Q: What does r2SCAN give for Ni2YGe (P63/mmc)?
A: The density is 7.157 g/cm³, the mean distance to the nearest neighbour is 2.505 Å, the lattice constant a is 4.060 Å, the lattice constant c is 9.066 Å and the mean distance from the Ge site to its 6 nearest neighbours is 2.405 Å.

Experimentally, YNaCs2Br6 (Fm-3m) has a density of 3.9 g/cm³ (Ce-doped).
Task: estimate the PBEsol result for double perovskite YNaCs2Br6 ((001) plane strained biaxially by -0.8%).
Answer: density 4.080 g/cm³, mean distance to the nearest neighbour 2.992 Å, shortest distance from Cs to its first shell of neighbours 3.936 Å, longest distance from Cs to its first shell of neighbours 3.959 Å and strain normal to the (001) plane 0.354 %

Q: What does r2SCAN give for GaAlZnNiSc4 (R3m)?
A: The density is 4.579 g/cm³, the mean distance to the nearest neighbour is 2.760 Å, the lattice constant a is 4.673 Å, the lattice constant c is 23.05 Å and the mean distance from the Ni site to its 8 nearest neighbours is 2.844 Å.

Q: What does r2SCAN give for PbNiAg2O4 (P2/m) (remark: not the ground state)?
A: The density is 8.085 g/cm³, the mean distance to the nearest neighbour is 2.076 Å, the lattice constant a is 5.453 Å, the lattice constant b is 3.257 Å, the lattice constant c is 6.593 Å and the β of the conventional cell is 106.9 °.